Computed values

Task: estimate the rVV10 result for TiSn (space group P63/mmc) (remark: without LO-TO splitting).
Answer: highest phonon wavenumber at q = 0 (without LO–TO splitting) 247 cm-1

Q: What does GGA-PBEsol give for SnPbCd2SeTe3 (space group Pm) (remark: without LO-TO splitting)?
A: The highest phonon wavenumber at q = 0 (without LO–TO splitting) is 166 cm-1.